DFT results

DFT (r2SCAN) predicts that Al substituting for Cu at the metastable form of the coincidence interface of Al-terminated θ-CuAl2(001) with Ta-terminated WC-type TaN(0001) (most stable site, one antisite atom per 1.08 nm², matched at 3:15 surface cells, rotated by 15°, TaN strained by 0.1% and -3.7%) (remark: an idealized interface, with no sites tried inside the TaN; the clean interface may be only metastable) has a shortest Al-Cu distance from the antisite atom of 2.34 Å, a shortest Al-Al distance from the antisite atom of 2.70 Å, a shortest Al-Ta distance from the antisite atom of 2.70 Å and a Voronoi volume of the Al antisite atom of 16.0 Å³.